DFT results

DFT (r2SCAN) run on trigonal Ag₂PdAl (space group P3m1), at 2.5 GPa finished: average volume per atom = 15.8 Å^3/atom
SevenNet-0 (machine-learned potential) run on tetragonal NbTaW₂ (space group P4/mmm) finished: bulk modulus K = 252 GPa
r²SCAN+SOC run on monoclinic In₃AlN₄ (space group Pm) finished: calculated E_g^dir = 0.732 eV
DFT (LDA) run on cubic CeOSe (space group F4̄3m), same cell size and shape as CeOS finished: calculated E_g^dir = 1.250 eV
DFT (PBE) run on orthorhombic lanthanum indium oxide, under uniaxial strain of +1.5% in the [010] direction finished: longest O bond length in the first coordination shell = 2.494 Å, ⟨ε_⊥⟩ = -0.452 %
rev-vdW-DF2 run on TaSnPtS6 (space group P3m1), at 2 GPa finished: average volume per atom = 19.4 Å^3/atom
DFT (PBE) run on wurtzite InSb (space group P63mc) finished: lowest zone-centre optic mode frequency (negative when imaginary) = 29.79 cm⁻¹
PET-OMAD-S+D3(BJ) (machine-learned potential) run on trigonal MgCd₅S₆ (space group P3m1), same cell size and shape as MgCd₅Se₆ (remark: without LO-TO splitting) finished: ω_max(Γ) = 317 cm⁻¹
DFT (PBEsol) run on orthorhombic CoNi₂Si₆ (space group Immm), under uniaxial strain of +2% in the [100] direction finished: length of lattice vector a = 3.855 Å, b-axis length = 5.289 Å, c lattice constant = 11.32 Å, mass per unit volume = 4.959 g cm⁻³, mean nearest-neighbour distance = 2.305 Å, smallest first-neighbour distance of silicon = 2.293 Å
RPBE run on orthorhombic CrTaNbC₃ (space group Amm2), opposite spins on successive (100) layers finished: calculated band gap E_g = 0.00 eV
DFT (r2SCAN) run on Ru4Ge3Si (space group R3), +2% biaxial strain in the (0001) plane finished: total energy per atom referenced to zero strain = 13.40 meV/atom, ⟨σ_∥⟩ (tension positive) = 7.619 GPa
WC run on hexagonal lanthanum sesquioxide finished: calculated band gap E_g = 3.79 eV [experiment: band gap 6.0 eV (indirect, approximate)]
DFT (PBE) run on rhombohedral CdMnO₂ (space group R3̄m), at 15 GPa finished: magnetic moment per atom = 1.24 μB/atom
DFT (PBEsol) run on monoclinic InAl₂GaPAs₃ (space group Pm), (001)-plane biaxial strain: +1.5% finished: longest P bond length in the first coordination shell = 2.555 Å, relative change in the (001) interplanar spacing = -0.832 %
DFT (r2SCAN) run on trigonal BaSr₂Hf₃O₉ (space group P3̄m1) finished: formation enthalpy = -3.73 eV per atom
LAK run on layered perovskite Sr₂MoO₄ (space group I4/mmm) finished: density of states within about 0.2 eV of the Fermi energy = 0.326 states/eV per atom